First-principles data

Within DFT-r2SCAN, the (001) orthorhombic HfPd₂Pt surface (space group #63) (slab thickness = 4.6 Å) is found to have a mean nearest-neighbor separation of 2.639 Å, a distance between the top and bottom atomic planes of the slab of 2.392 Å and a minimum distance between any two atoms of 2.591 Å.